DFT results

Within r2SCAN, the (10-11) surface of Cr2Pd2C in R-3m (9.6 Å film) (remark: doubtful) is found to have a mean distance to the nearest neighbour of 2.215 Å, a distance between the film's outermost nuclei of 9.092 Å and a shortest distance between two atoms of 1.924 Å.
Within PBEsol, Ag2 Ca1 F8 Zn1 in No. 12 is found to have an elastic Debye temperature of 277.9 K.